Simulation summary

* interstitial O near the interface of SiO2 on Si0.75Ge0.25(110) strained to Si, 0.3 Å into the Si0.75Ge0.25 from interface 1, bonded to 2 Si at charge 0, bonded to 2 Si at charge -2: HSE06 (remark: one site in one model; one charge is only metastable; its rebonding leaves an atom further out short of a bond; this method missed its lab check; includes rebonding) vertical charge transition level above the Si0.75Ge0.25 VBM (charge -1 → 0) 0.11 eV, relaxation energy after the vertical transition from charge -1 to 0 3.85 eV, ΔQ between the relaxed geometries of charge states 0 and -1 11.2 amu^½ Å